Computed values

rev-vdW-DF2 gives (CH3)2NNH2* on Rh(111) with C5H5 preadsorbed at 1.9 nm⁻² (simulation cell of 1.57 nm² in the surface plane) a q_Bader(ads) of 0.12 e, an adsorbate-induced work function change of -0.19 eV and a highest-frequency harmonic mode of the adsorbate of 3204 1/cm.
rev-vdW-DF2 predicts that Si2Cl6 adsorbed on Ni-terminated δ-Ni2Si(100) (axes b < a < c) precovered with 22.9 Ni per nm² (simulation cell of 1.05 nm² in the surface plane) has a q_Bader(ads) of -0.11 e, an adsorbate-induced work function change of -0.88 eV and a highest-frequency harmonic mode of the adsorbate of 561 1/cm.
r2SCAN+rVV10 gives α-cristobalite SiO2(101) with 4.9 Si-H per nm² and adsorbed HBr (non-dissociative adsorption, θ = 0.61 nm⁻²) a total Bader charge summed over the adsorbate atoms, net of nuclear charge of -0.01 e and an adsorbate-induced shift of the vacuum level of 0.17 eV.
rev-vdW-DF2 predicts that HCOO adsorbed on CH2CHCHCH2-precovered Ru(0001) with 2.0 CH2CHCHCH2 per nm² (simulation cell of 1.02 nm² in the surface plane) has a q_Bader(ads) of -0.65 e, an adsorbate-induced work function change of -0.14 eV and a highest-frequency harmonic mode of the adsorbate of 2916 1/cm.
rev-vdW-DF2 predicts that HF adsorbed on Si-terminated tetragonal MoSi2(112) precovered with 9.7 F per nm² (1.24 nm² cell) (remark: the surface itself rearranges; may include a further rebuilding of the surface) has a q_Bader(ads) of -0.01 e, an adsorbate-induced work function change of -0.10 eV and a highest-frequency harmonic mode of the adsorbate of 3686 1/cm.
rev-vdW-DF2 gives MoI4 on the CH3-modified Mo3Si(110) slab (silicon termination, initial CH3 surface density 7.4 per nm²) (simulation cell of 1.35 nm² in the surface plane) (remark: the layer has a lower arrangement that the search missed) a q_Bader(ads) of -0.09 e, an adsorbate-induced work function change of 0.38 eV and a highest-frequency harmonic mode of the adsorbate of 255 1/cm.
rev-vdW-DF2 predicts that SiH4 adsorbed on Si-terminated PtSi(011) (axes b < a < c) precovered with 3.8 CH3 per nm² (simulation cell of 1.58 nm² in the surface plane) has a q_Bader(ads) of -0.03 e, an adsorbate-induced work function change of 0.06 eV and a highest-frequency harmonic mode of the adsorbate of 2174 1/cm.
r2SCAN+rVV10 gives Mo(C6H6)2 adsorbate on the clean (0001) surface of cobalt (non-dissociative adsorption, θ = 1.19 nm⁻²) (remark: partly dissociated, with a bond stretched by over 18%) a total Bader charge summed over the adsorbate atoms, net of nuclear charge of -0.55 e and an unsigned net spin moment of the adsorbate by Hirshfeld population analysis of 0.15 μB.
rev-vdW-DF2 predicts that CCCH2CH2CO on Ir(100) has a q_Bader(ads) of -0.93 e, a work function change upon adsorption at one adsorbate per 1.19 nm² of -0.69 eV and a highest-frequency harmonic mode of the adsorbate of 2991 1/cm.
rev-vdW-DF2 gives HCl adsorbed on Si-terminated NiSi2(111) precovered with 15.6 Ni per nm² (1.15 nm² cell) a q_Bader(ads) of 0.03 e, an adsorbate-induced work function change of -0.30 eV and a highest-frequency harmonic mode of the adsorbate of 2683 1/cm.
rev-vdW-DF2 gives HCOO adsorbed on N(CH3)2-precovered Mo(110) with 4.5 N(CH3)2 per nm² (simulation cell of 1.12 nm² in the surface plane) (remark: the layer rearranges into a higher form than its reference, and a lower one may exist; an adsorbed state may be short-lived) a q_Bader(ads) of -1.48 e, an adsorbate-induced work function change of 0.05 eV and a highest-frequency harmonic mode of the adsorbate of 2931 1/cm.
rev-vdW-DF2 predicts that adsorbed Ta(CH3OH)(CH3O)3(NH) on ε-TaN(10-11) (N termination) has a q_Bader(ads) of -0.52 e, a work function change upon adsorption at one adsorbate per 1.96 nm² of -0.91 eV and a highest-frequency harmonic mode of the adsorbate of 3245 1/cm.
rev-vdW-DF2 predicts that SiHCl2 adsorbed on Ru/Si-terminated CsCl-type RuSi(110) precovered with 3.1 PF3 per nm² (simulation cell of 0.97 nm² in the surface plane) has a q_Bader(ads) of -0.02 e, an adsorbate-induced work function change of 0.07 eV and a highest-frequency harmonic mode of the adsorbate of 2150 1/cm.
rev-vdW-DF2 gives CoH(PF3)4 adsorbed on the Cl-precovered (6.4 nm⁻²), Co/Si-terminated CoSi(100) surface (simulation cell of 1.56 nm² in the surface plane) a q_Bader(ads) of -0.06 e, an adsorbate-induced work function change of 0.04 eV and a highest-frequency harmonic mode of the adsorbate of 1968 1/cm.
rev-vdW-DF2 gives SiHI2 adsorbed on Si-terminated CoSi2(111) precovered with 6.3 CH2CHCH2 per nm² (1.12 nm² cell) (remark: the surface itself rearranges; only a state on top of the layer, and a chemisorbed one may have been missed; the search may have missed a lower arrangement of the layer) a q_Bader(ads) of -0.14 e, an adsorbate-induced work function change of 0.73 eV and a highest-frequency harmonic mode of the adsorbate of 2036 1/cm.
r2SCAN+rVV10 predicts that methanol on clean Ni(100) (non-dissociative adsorption, θ = 1.04 nm⁻²) has a total Bader charge summed over the adsorbate atoms, net of nuclear charge of 0.02 e, a work function shift upon adsorption of -1.05 eV and an unsigned net spin moment of the adsorbate by Hirshfeld population analysis of 0.01 μB.
rev-vdW-DF2 predicts that AlI3 adsorbed on the F-precovered (9.8 nm⁻²), Al/Ir-terminated IrAl(110) surface (simulation cell of 1.02 nm² in the surface plane) (remark: the surface itself rearranges; the layer rearranges into a higher form than its reference, and a lower one may exist; an adsorbate has partly split; it may split as it lands; a ligand has nearly left the adsorbed molecule; the layer has a lower arrangement that the search missed; the search may have missed a lower arrangement of the layer; may include a further rebuilding of the surface) has a q_Bader(ads) of 1.56 e, an adsorbate-induced work function change of -0.40 eV and a highest-frequency harmonic mode of the adsorbate of 394 1/cm.
r2SCAN+rVV10 predicts that ClF3 adsorbed on β-Si3N4(0001) with 6.0 OH and 6.0 NH per nm² (coverage 0.67 per nm², intact) (remark: the surface is metastable, as it has a lower form; at best metastable, as a reacted form is lower in r2SCAN+rVV10) has a total Bader charge summed over the adsorbate atoms, net of nuclear charge of -0.14 e and an adsorbate-induced shift of the vacuum level of -0.10 eV.
r2SCAN+rVV10 predicts that N2O adsorbed on bare AlN(10-10) (coverage 1.08 per nm², intact) has a total Bader charge summed over the adsorbate atoms, net of nuclear charge of -0.96 e and an adsorbate-induced shift of the vacuum level of 0.91 eV.
r2SCAN+rVV10 predicts that MoO2Cl2 adsorbed on GaN(0001) with 3/4 ML Cl (three Cl per four top Ga atoms) (non-dissociative adsorption, θ = 0.95 nm⁻²) (remark: distant slab atoms move, so it may depend on the cell's size; the slab has an unscreened polarization field) has a total Bader charge summed over the adsorbate atoms, net of nuclear charge of -0.08 e and an adsorbate-induced shift of the vacuum level of 0.20 eV.
rev-vdW-DF2 gives CH2CCHC(CH)O adsorbed on Al/Ru-terminated RuAl(110) a q_Bader(ads) of -1.97 e, a work function change upon adsorption at one adsorbate per 1.01 nm² of -0.17 eV and a highest-frequency harmonic mode of the adsorbate of 3004 1/cm.
r2SCAN+rVV10 predicts that adsorbed W(CO)6 on a hydroxylated rutile SnO2(110) slab with 4.7 terminal OH and 4.7 bridging OH per square nanometre (non-dissociative adsorption, θ = 0.78 nm⁻²) has a total Bader charge summed over the adsorbate atoms, net of nuclear charge of -0.01 e and an adsorbate-induced shift of the vacuum level of -0.05 eV.
rev-vdW-DF2 predicts that AlH(N(CH3)3) adsorbed on Al-terminated D023-ZrAl3(110) has a q_Bader(ads) of -0.26 e, a work function change upon adsorption at one adsorbate per 1.47 nm² of -1.11 eV and a highest-frequency harmonic mode of the adsorbate of 3042 1/cm.
rev-vdW-DF2 predicts that CH adsorbed on the mixed aluminum/cobalt-terminated (110) face of CoAl already covered with 4.4 AlCl species per square nanometer (simulation cell of 0.91 nm² in the surface plane) has a q_Bader(ads) of -0.85 e, an adsorbate-induced work function change of -0.14 eV and a highest-frequency harmonic mode of the adsorbate of 2973 1/cm.